{"formula": "N2NbV(11-20) surface", "sg": "P-6m2", "case": "d_slab = 4.3 Å", "xc": "GGA-PBEsol", "D(E) averaged from about 0.2 eV below to about 0.2 eV above E_F [states/eV per atom]": 0.861}
{"formula": "FeMnSeTe", "sg": "Pmm2", "case": "2D sheet, 1-layer-thick film", "xc": "LDA", "D(E) averaged from about 0.2 eV below to about 0.2 eV above E_F [states/eV per atom]": 0.766, "DOS spin polarization near E_F [%]": 35.68, "maximum site-projected spin moment [μ_B]": 1.987}
{"formula": "ordered Hf0.5Ti0.5N(001) surface", "sg": "Pmmn", "case": "d_slab = 6.2 Å", "xc": "r²SCAN+SOC", "D(E) averaged from about 0.2 eV below to about 0.2 eV above E_F [states/eV per atom]": 0.453}
{"formula": "Cu2ScN2I", "sg": "I-4m2", "case": "(100) surface, 6.1 Å film", "xc": "GGA-PBE", "D(E) averaged from about 0.2 eV below to about 0.2 eV above E_F [states/eV per atom]": 0.544}
{"formula": "Se4TaV(010) surface", "sg": "Cmmm", "case": "d_slab = 8.9 Å", "xc": "GGA-PBEsol", "D(E) averaged from about 0.2 eV below to about 0.2 eV above E_F [states/eV per atom]": 0.718, "DOS spin polarization near E_F [%]": 78.64, "maximum site-projected spin moment [μ_B]": 1.593}
{"formula": "GeSSe", "sg": "P2/m", "xc": "PBE+D3", "remark": "doubtful", "D(E) averaged from about 0.2 eV below to about 0.2 eV above E_F [states/eV per atom]": 0.102}
{"formula": "HfN2TiZr2", "sg": "Amm2", "xc": "GGA-PBEsol", "D(E) averaged from about 0.2 eV below to about 0.2 eV above E_F [states/eV per atom]": 0.503}
{"formula": "CoCuSn2(10-10) surface", "sg": "P-3m1", "case": "d_slab = 13.8 Å", "xc": "r²SCAN", "D(E) averaged from about 0.2 eV below to about 0.2 eV above E_F [states/eV per atom]": 0.651}
{"formula": "C3NbSi2(11-20) surface", "sg": "P3m1", "case": "d_slab = 9.4 Å", "xc": "LDA", "D(E) averaged from about 0.2 eV below to about 0.2 eV above E_F [states/eV per atom]": 0.275}
{"formula": "ordered Ta0.5Nb0.5(100) surface", "sg": "P2_1/m", "case": "d_slab = 5.6 Å", "xc": "GGA-PBEsol", "D(E) averaged from about 0.2 eV below to about 0.2 eV above E_F [states/eV per atom]": 1.272}
{"formula": "B20 AlPt(001) surface", "sg": "P2_13", "case": "d_slab = 9.7 Å", "xc": "GGA-PBEsol", "D(E) averaged from about 0.2 eV below to about 0.2 eV above E_F [states/eV per atom]": 0.294}
{"formula": "CdNiSnZn(11-20) surface", "sg": "P3m1", "case": "d_slab = 4.2 Å", "xc": "GGA-PBEsol", "remark": "doubtful", "D(E) averaged from about 0.2 eV below to about 0.2 eV above E_F [states/eV per atom]": 0.437}
{"formula": "NbSn2(010) surface", "sg": "Fddd", "case": "d_slab = 4.9 Å", "xc": "GGA-PBE", "D(E) averaged from about 0.2 eV below to about 0.2 eV above E_F [states/eV per atom]": 0.670}
{"formula": "B4N3P", "sg": "P3m1", "xc": "GGA-PBEsol", "D(E) averaged from about 0.2 eV below to about 0.2 eV above E_F [states/eV per atom]": 0.076}
{"formula": "L12 Fe3Pt(111) surface", "sg": "Pm-3m", "case": "d_slab = 8.6 Å", "xc": "vdW-DF-cx", "D(E) averaged from about 0.2 eV below to about 0.2 eV above E_F [states/eV per atom]": 1.200, "DOS spin polarization near E_F [%]": -77.60, "maximum site-projected spin moment [μ_B]": 2.897}
{"formula": "AgAu5", "sg": "C2/m", "xc": "r²SCAN", "D(E) averaged from about 0.2 eV below to about 0.2 eV above E_F [states/eV per atom]": 0.255}
{"formula": "1T-NiTe2", "sg": "P-3m1", "case": "(10-10) surface, 10.0 Å film", "xc": "LDA", "D(E) averaged from about 0.2 eV below to about 0.2 eV above E_F [states/eV per atom]": 0.543}
{"formula": "PtSeTe", "sg": "P3m1", "xc": "GGA-PBE", "D(E) averaged from about 0.2 eV below to about 0.2 eV above E_F [states/eV per atom]": 0.316, "Fermi velocity averaged over the Fermi surface [10⁵ m/s]": 5.315}
{"formula": "CHfNTi(11-20) surface", "sg": "R3m", "case": "d_slab = 7.8 Å", "xc": "GGA-PBEsol", "D(E) averaged from about 0.2 eV below to about 0.2 eV above E_F [states/eV per atom]": 0.278}
{"formula": "As2CrFe(010) surface", "sg": "Pmc2_1", "case": "d_slab = 12.1 Å", "xc": "GGA-PBEsol", "D(E) averaged from about 0.2 eV below to about 0.2 eV above E_F [states/eV per atom]": 0.778, "DOS spin polarization near E_F [%]": -24.86, "maximum site-projected spin moment [μ_B]": 2.061}
{"formula": "FeHfSi(010) surface", "sg": "Pnma", "case": "d_slab = 5.9 Å", "xc": "r²SCAN", "remark": "doubtful", "D(E) averaged from about 0.2 eV below to about 0.2 eV above E_F [states/eV per atom]": 0.870}
{"formula": "Ge4NbTi(110) surface", "sg": "F222", "case": "d_slab = 6.5 Å", "xc": "r²SCAN", "D(E) averaged from about 0.2 eV below to about 0.2 eV above E_F [states/eV per atom]": 0.447}
{"formula": "CsCuCl2Br", "sg": "Cmcm", "case": "(100) surface, 14.5 Å film", "xc": "GGA-PBEsol", "D(E) averaged from about 0.2 eV below to about 0.2 eV above E_F [states/eV per atom]": 0.671, "DOS spin polarization near E_F [%]": -80.76, "maximum site-projected spin moment [μ_B]": 0.526}
{"formula": "ordered W0.5Mo0.5(010) surface", "sg": "Cmmm", "case": "d_slab = 6.7 Å", "xc": "PW91", "remark": "doubtful", "D(E) averaged from about 0.2 eV below to about 0.2 eV above E_F [states/eV per atom]": 0.917}